First-principles data

NbWS2Se2 (Cm), free-standing 2D crystal, 1L | DFT-LDA | electronic DOS in a window of about ±0.2 eV centered on the Fermi energy: 0.656 states/eV per atom
ordered WGe0.5Si0.5 (P-6m2), (11-20) surface, 4.7 Å thin film | GGA-PBE (remark: doubtful) | electronic DOS in a window of about ±0.2 eV centered on the Fermi energy: 0.296 states/eV per atom
ordered Si1.5Ge0.5C (I-4m2), (100) surface, 6.6 Å thin film | GGA-PBE | electronic DOS in a window of about ±0.2 eV centered on the Fermi energy: 0.202 states/eV per atom
MnV (Pm-3m), (110) surface, 8.0 Å thin film | GGA-PBE (remark: doubtful) | electronic DOS in a window of about ±0.2 eV centered on the Fermi energy: 1.041 states/eV per atom
Co2ZnGe (Fm-3m), (110) surface, 8.0 Å film | LDA (VWN) | electronic DOS in a window of about ±0.2 eV centered on the Fermi energy: 0.822 states/eV per atom
B2 CoFe, (110) surface, 7.9 Å thin film | GGA-PBEsol | electronic DOS in a window of about ±0.2 eV centered on the Fermi energy: 0.658 states/eV per atom | DOS spin polarization near EF: -59.84 % | largest single-site spin moment (m_max): 2.848 μB
SrZn2Si2 (Imm2), (010) surface, 6.6 Å thin film | DFT-LDA (remark: doubtful) | electronic DOS in a window of about ±0.2 eV centered on the Fermi energy: 0.481 states/eV per atom
fcc Sn, (110) surface, 5.1 Å thin film | BLYP | electronic DOS in a window of about ±0.2 eV centered on the Fermi energy: 0.695 states/eV per atom
CuZnAsBr (R3m), sheet, 4 layers | GGA-PBEsol | electronic DOS in a window of about ±0.2 eV centered on the Fermi energy: 0.247 states/eV per atom
TiMoSi2 (Imm2), (100) surface, 4.6 Å thin film | DFT-LDA | electronic DOS in a window of about ±0.2 eV centered on the Fermi energy: 0.639 states/eV per atom
Fe (Fm-3m), (111) surface, 9.8 Å thin film | GGA-PBE (remark: doubtful) | electronic DOS in a window of about ±0.2 eV centered on the Fermi energy: 1.792 states/eV per atom
TaC, (001)-cut slab, thickness ~9 Å, Zr replacing the outermost Ta atoms | GGA-PBE | electronic DOS in a window of about ±0.2 eV centered on the Fermi energy: 0.241 states/eV per atom
RhWO2S2 (Cmmm), (010) surface, 16.0 Å thin film | GGA-PBEsol | electronic DOS in a window of about ±0.2 eV centered on the Fermi energy: 0.665 states/eV per atom
MgHg2 (I4/mmm), (110) surface, 10.8 Å film | GGA-PBEsol (remark: doubtful) | electronic DOS in a window of about ±0.2 eV centered on the Fermi energy: 0.338 states/eV per atom
WGeSi (Ibam), (100) surface, 8.0 Å thin film | DFT-LDA | electronic DOS in a window of about ±0.2 eV centered on the Fermi energy: 0.659 states/eV per atom
AuCuSn2 (P-3m1), (11-20) surface, 4.2 Å thin film | GGA-PBEsol | electronic DOS in a window of about ±0.2 eV centered on the Fermi energy: 0.503 states/eV per atom
GaPb2Sn2 (P2/c), (100) surface, 12.2 Å thin film | GGA-PBEsol | electronic DOS in a window of about ±0.2 eV centered on the Fermi energy: 0.440 states/eV per atom
NbSeTe (P6_3mc), free-standing 2D crystal, 3-layer | SCAN | electronic DOS in a window of about ±0.2 eV centered on the Fermi energy: 0.957 states/eV per atom
Heusler MnCo2Sb, (110) surface, 6.3 Å thin film | GGA-PBEsol | electronic DOS in a window of about ±0.2 eV centered on the Fermi energy: 0.747 states/eV per atom | DOS spin polarization near EF: 28.63 % | largest single-site spin moment (m_max): 3.571 μB
TiW (Cmmm), (100) surface, 7.8 Å thin film | DFT-LDA | electronic DOS in a window of about ±0.2 eV centered on the Fermi energy: 1.214 states/eV per atom
Nb2CN (Imm2), (100) surface, 4.5 Å thin film | GGA-PBEsol | electronic DOS in a window of about ±0.2 eV centered on the Fermi energy: 0.727 states/eV per atom
rock-salt HfC (Fm-3m), (110) surface, 9.9 Å thin film | GGA-PBE | electronic DOS in a window of about ±0.2 eV centered on the Fermi energy: 0.305 states/eV per atom
face-centered cubic Ti | r2SCAN meta-GGA | electronic DOS in a window of about ±0.2 eV centered on the Fermi energy: 1.569 states/eV per atom | mean Fermi velocity ⟨vF⟩: 3.473 10⁵ m/s
Au (Im-3m), (001) surface, 5.0 Å thin film | r2SCAN meta-GGA | electronic DOS in a window of about ±0.2 eV centered on the Fermi energy: 0.265 states/eV per atom
SrAl4 (I4/mmm) | DFT-LDA | electronic DOS in a window of about ±0.2 eV centered on the Fermi energy: 0.252 states/eV per atom
rock-salt ScBi (Fm-3m), (110) surface, 12.6 Å thin film | GGA-PBEsol | electronic DOS in a window of about ±0.2 eV centered on the Fermi energy: 0.336 states/eV per atom
C16 Zr2Ni | r2SCAN meta-GGA | electronic DOS in a window of about ±0.2 eV centered on the Fermi energy: 0.942 states/eV per atom
GaAlNAs (P3m1) | GGA-PBE | electronic DOS in a window of about ±0.2 eV centered on the Fermi energy: 0.142 states/eV per atom
D019 Fe3Ge, (0001) surface, 4.2 Å thin film | GGA-PBEsol | electronic DOS in a window of about ±0.2 eV centered on the Fermi energy: 1.122 states/eV per atom | DOS spin polarization near EF: -49.88 % | largest single-site spin moment (m_max): 2.269 μB
CV2, (10-10)-cut slab, thickness ~10 Å, W replacing the outermost V atoms | SCAN | electronic DOS in a window of about ±0.2 eV centered on the Fermi energy: 0.534 states/eV per atom
NbWS4 (Cm) | optB86b-vdW | electronic DOS in a window of about ±0.2 eV centered on the Fermi energy: 0.455 states/eV per atom
GaBNSb (R3m) | RPBE | electronic DOS in a window of about ±0.2 eV centered on the Fermi energy: 0.125 states/eV per atom